Simulation summary

## P6$_{3}$/mmc Re(10-10) contact on P4$_{2}$/mnm GeO$_{2}$(100)
r2SCAN+rVV10 with HSE06 band edges results
remark: this method failed a lab check: a barrier's change between two metals on one substrate
E$_{c}$ − E$_{F}$ at the interface: -0.225 eV
E$_{F}$ − E$_{v}$ at the interface: 3.97 eV

## I4/mmm SrGa$_{4}$(103)/P6$_{3}$/mmc Ru(10-10)
r2SCAN+rVV10 results
separation work: 3.11 J/m^2
shortest film–substrate distance: 2.49 angstrom
contact potential difference Φ(SrGa$_{4}$) − Φ(Ru): -0.866 eV

## Pm-3m TbZn(100) on F-43m InSb(110)
r2SCAN+rVV10 results
remark: this method failed a lab check: work of separation
separation work: 1.94 J/m^2

## In0.125Al0.875Sb/InAs on InAs(001)
HSE06 + spin-orbit coupling results
conduction band offset E$_{c}$(InAs) − E$_{c}$(In$_{0.125}$Al$_{0.875}$Sb): -1.36 eV
valence band offset E$_{v}$(In$_{0.125}$Al$_{0.875}$Sb) − E$_{v}$(InAs): 0.340 eV
computed energy gap of In$_{0.125}$Al$_{0.875}$Sb: 1.32 eV
computed energy gap of InAs: 0.300 eV

## SiB$_{3}$ (space group Imma)
r²SCAN results
bulk modulus B$_{0}$: 163 GPa

## P6/mmm TaB$_{2}$(10-11) contact on P3$_{1}$21 GaPO$_{4}$(0001)
r2SCAN+rVV10 with HSE06 band edges results
remark: this method failed a lab check: a barrier's change between two metals on one substrate
E$_{c}$ − E$_{F}$ at the interface: 2.93 eV
E$_{F}$ − E$_{v}$ at the interface: 3.79 eV

## Bi$_{2}$O$_{3}$(−101) with an Au(111) overlayer
r2SCAN+rVV10 results
interfacial separation: 2.31 angstrom

## P-3m1 SrZn$_{2}$P$_{2}$(0001)/R-3c Al$_{2}$O$_{3}$(0001) junction
r2SCAN+rVV10 with HSE06 band edges results
valence band offset E$_{v}$(SrZn$_{2}$P$_{2}$) − E$_{v}$(Al$_{2}$O$_{3}$): 2.80 eV
conduction band offset E$_{c}$(SrZn$_{2}$P$_{2}$) − E$_{c}$(Al$_{2}$O$_{3}$): -3.95 eV

## Ir$_{3}$Nb in contact with SiO$_{2}$
r²SCAN results
remark: a learned potential made the glass
WF_eff: 4.48 eV
vacuum work function of the electrode cleaved from the insulator: 4.58 eV
work of separation W$_{sep}$ without relaxation: 1.02 J/m^2

## vertical WS$_{2}$/HfSSe heterostructure of monolayers
r2SCAN+rVV10 with HSE06 band edges results
conduction band offset E$_{c}$(WS$_{2}$) − E$_{c}$(HfSSe): 0.972 eV

## Im-3m Na(110) on Pnma Ni2Ge(001)
r2SCAN+rVV10 results
separation work: 1.62 J/m^2
shortest film–substrate distance: 2.73 angstrom
contact potential difference Φ(Na) − Φ(Ni$_{2}$Ge): -1.89 eV

## Im-3m Ta(110)/Im-3m K(110)
r2SCAN+rVV10 results
separation work: 1.12 J/m^2
shortest film–substrate distance: 3.35 angstrom
contact potential difference Φ(Ta) − Φ(K): 2.57 eV

## In$_{0.9375}$Al$_{0.0625}$As$_{0.875}$Sb$_{0.125}$–In$_{0.5}$Al$_{0.5}$As$_{0.4375}$Sb$_{0.5625}$ heterointerface, strained to GaSb (001)
HSE06 + spin-orbit coupling results
conduction band offset E$_{c}$(In$_{0.5}$Al$_{0.5}$As$_{0.4375}$Sb$_{0.5625}$) − E$_{c}$(In$_{0.9375}$Al$_{0.0625}$As$_{0.875}$Sb$_{0.125}$): 0.831 eV
valence band offset E$_{v}$(In$_{0.9375}$Al$_{0.0625}$As$_{0.875}$Sb$_{0.125}$) − E$_{v}$(In$_{0.5}$Al$_{0.5}$As$_{0.4375}$Sb$_{0.5625}$): -0.0778 eV
computed energy gap of In$_{0.9375}$Al$_{0.0625}$As$_{0.875}$Sb$_{0.125}$: 0.250 eV
computed energy gap of In$_{0.5}$Al$_{0.5}$As$_{0.4375}$Sb$_{0.5625}$: 1.00 eV

## Im-3m Li(100) on P4/mmm MnPt(110), fit 4
r2SCAN+rVV10 results
separation work: 2.57 J/m^2
shortest film–substrate distance: 2.59 angstrom
contact potential difference Φ(Li) − Φ(MnPt): -1.54 eV

## In$_{0.625}$Al$_{0.1875}$Ga$_{0.1875}$As–In$_{0.4375}$Al$_{0.375}$Ga$_{0.1875}$As heterointerface, strained to InP (001)
HSE06 + spin-orbit coupling results
conduction band offset E$_{c}$(In$_{0.4375}$Al$_{0.375}$Ga$_{0.1875}$As) − E$_{c}$(In$_{0.625}$Al$_{0.1875}$Ga$_{0.1875}$As): 0.247 eV
valence band offset E$_{v}$(In$_{0.625}$Al$_{0.1875}$Ga$_{0.1875}$As) − E$_{v}$(In$_{0.4375}$Al$_{0.375}$Ga$_{0.1875}$As): 0.0967 eV
computed energy gap of In$_{0.625}$Al$_{0.1875}$Ga$_{0.1875}$As: 0.856 eV
computed energy gap of In$_{0.4375}$Al$_{0.375}$Ga$_{0.1875}$As: 1.20 eV

## C2/m Ga2O3(100) on Cmcm BaPdS2(110)
r2SCAN+rVV10 results
separation work: 0.582 J/m^2
shortest film–substrate distance: 2.91 angstrom
interfacial dipole energy: 0.556 eV

## Ba$_{6}$Ga$_{2}$O$_{8}$(O$_{2}$) (space group I4/m)
r²SCAN results
magnetization M: 0.00 Bohr magnetons per atom

## P212121 BaSiO3(001) on F-43m GaP(100)
r2SCAN+rVV10 with HSE06 band edges results
valence band offset E$_{v}$(BaSiO$_{3}$) − E$_{v}$(GaP): -3.22 eV
conduction band offset E$_{c}$(BaSiO$_{3}$) − E$_{c}$(GaP): 1.03 eV

## Fm-3m TiN(100) on F-43m AlP(110)
r2SCAN+rVV10 results
shortest film–substrate distance: 1.99 angstrom
interfacial dipole energy: -1.90 eV

## Fm-3m Pb(111) on P-4m2 HgCdTe2(100) [zincblende (110)], fit 2
r2SCAN+rVV10 results
remark: this method failed a lab check: work of separation
separation work: 0.455 J/m^2

## Fm-3m Al(100)/Fd-3m CoAl$_{2}$O$_{4}$(100), lattice match 2
r2SCAN+rVV10 results
shortest film–substrate distance: 1.75 angstrom
interfacial dipole energy: -0.812 eV

## Fm-3m Cu(100) on P-43m Cu3NbS4(100)
r2SCAN+rVV10 results
shortest film–substrate distance: 2.21 angstrom
interfacial dipole energy: -0.319 eV

## vertical SrFI/In2Se3-oct heterostructure of monolayers
r2SCAN+rVV10 with HSE06 band edges results
conduction band offset E$_{c}$(SrFI) − E$_{c}$(In$_{2}$Se$_{3}$-oct): 3.59 eV

## CH on arsenene
r2SCAN+rVV10 with HSE06 band edges results
conduction band offset E$_{c}$(CH) − E$_{c}$(arsenene): 2.47 eV